With HSE06 on r²SCAN geometries, we obtain for an In atom (neighbours O at 2.07, 2.07, 2.08 and 2.10 Å; nearest metal Zn at 3.09 Å; 2.3 Å from the defect) at an O vacancy with one H 3.2 Å away (charge 0; as H on metal; the missing O was bonded to 3 In and 1 Ga; the metals nearest to the vacant site are In at 1.9 Å, Zn at 2.1 Å, In at 2.3 Å, Ga at 3.0 Å and Ga at 3.5 Å) in low-density non-crystalline InGaZnO₄ (mass density 5.53 g/cm³) (remark: a learned potential made the glass; this form is never the stable one in HSE06) a s-projected atomic spin population (PAW sphere) of 0.016 electrons, a p-projected spin density integrated over the atomic PAW sphere of 0.005 electrons and a d-projected spin population within the atomic PAW sphere of 0.002 electrons.